Within DFT (r2SCAN), tetragonal CsTb7Ni4Cu12Si14Sb2 (No. 123) is found to have a formation energy ΔEcp relative to the most competing phases of 17 meV atom⁻¹ and a DOS at the Fermi level of 0.36 per eV per atom.
monoclinic Pa3BrO8 (No. 12) was studied in hybrid DFT (HSE06), where its calculated electronic band gap equals 1.85 eV.
Within GW (G0W0 from r2SCAN), trigonal Sc2ON2H2 (No. 164) is found to have a calculated electronic band gap of 4.77 eV.
Within DFT (r2SCAN), MgGa2Te4 (I-4) is found to have a volume of 32.7 Å³/atom.